PBEsol gives CuAu-ordered CuAlSe2 (space group P-4m2) a bulk modulus B of 74 GPa. In the lab, CuAlSe2 (chalcopyrite, I-42d) shows a bulk modulus of 84 GPa.